DFT results

monoclinic HfO2 (P21/c), La on Hf's site next to a vacancy of O, charge +1, on the O site with 3 Hf at 2.04 to 2.14 Å by r²SCAN (remark: such values missed their lab check, which had only other elements; the frozen core may make Hf's shifts 10 to 20% too large) => initial-state Hf 4f core-level shift ΔE_B with respect to the perfect crystal for the atom at 2.8 Å from the defect centre 0.17 eV, initial-state Hf 4f core-level shift ΔE_B with respect to the perfect crystal for the atom at 3.0 Å from the defect centre 0.44 eV, initial-state Hf 4f core-level shift ΔE_B with respect to the perfect crystal for the atom at 3.9 Å from the defect centre -0.01 eV, initial-state Hf 4f core-level shift ΔE_B with respect to the perfect crystal for the atom at 5.1 Å from the defect centre 0.45 eV
HfZrO4 (Pc), vacancy of O, polar orthorhombic phase, Hf and Zr in alternate (001) planes, charge 0, on the O site with 2 Hf at 2.12 to 2.24 Å and 2 Zr at 2.15 to 2.26 Å by r²SCAN (remark: such values missed their lab check, which had only other elements; the frozen core may make Hf's shifts 10 to 20% too large) => initial-state Hf 4f core-level shift ΔE_B with respect to the perfect crystal for the atom at 2.1 Å from the defect centre -0.08 eV, initial-state Hf 4f core-level shift ΔE_B with respect to the perfect crystal for the atom at 2.2 Å from the defect centre -0.24 eV